Calculated properties

r2SCAN+rVV10 run on rhombohedral FrAmTe₂ [#166] finished: D(EF) with spin-orbit interaction = 0.81 per eV per atom
r2SCAN meta-GGA run on trigonal Mg₃Rh₂Pt [#164] finished: D(EF) with spin-orbit interaction = 0.38 per eV per atom, atomization energy per atom with SOC = 4.10 eV atom⁻¹
r2SCAN meta-GGA run on tetragonal Th₂Ga [#140] finished: D(EF) with spin-orbit interaction = 0.87 per eV per atom
r2SCAN meta-GGA run on monoclinic Ni₃Sb₂Se₂ [#12] finished: D(EF) with spin-orbit interaction = 0.60 per eV per atom
r2SCAN meta-GGA run on Hf9InAl2 [P4/mmm] finished: D(EF) with spin-orbit interaction = 0.82 per eV per atom
r2SCAN meta-GGA run on orthorhombic Sr₆Ag₅Sn [#65] finished: D(EF) with spin-orbit interaction = 0.60 per eV per atom
r2SCAN meta-GGA run on rhombohedral La₆RhIrIn₂ [#148] finished: D(EF) with spin-orbit interaction = 0.78 per eV per atom
r2SCAN meta-GGA run on orthorhombic V₅Au [#65] finished: D(EF) with spin-orbit interaction = 0.79 per eV per atom
r2SCAN meta-GGA run on IrTeSe2 [P1] finished: D(EF) with spin-orbit interaction = 0.03 per eV per atom
r2SCAN meta-GGA run on TaNbMnB4 [Imm2] finished: D(EF) with spin-orbit interaction = 0.25 per eV per atom, atomization energy per atom with SOC = 6.68 eV atom⁻¹
r2SCAN meta-GGA run on W2Rh5Pt5 [C2/m] finished: D(EF) with spin-orbit interaction = 0.81 per eV per atom, atomization energy per atom with SOC = 5.83 eV atom⁻¹
r2SCAN meta-GGA run on cubic TiMnIrZn [#216] finished: D(EF) with spin-orbit interaction = 0.59 per eV per atom, atomization energy per atom with SOC = 4.45 eV atom⁻¹
r2SCAN meta-GGA run on Zr3SnCN [P-3m1] finished: D(EF) with spin-orbit interaction = 0.22 per eV per atom
r2SCAN meta-GGA run on tetragonal Ru₂TaSn [#139] finished: D(EF) with spin-orbit interaction = 0.37 per eV per atom
r2SCAN meta-GGA run on LaIr2Zn3 [P6/mmm] finished: D(EF) with spin-orbit interaction = 0.39 per eV per atom, atomization energy per atom with SOC = 4.06 eV atom⁻¹
r2SCAN meta-GGA run on tetragonal Co₅RhPt₂ [#107] finished: D(EF) with spin-orbit interaction = 0.59 per eV per atom, atomization energy per atom with SOC = 4.90 eV atom⁻¹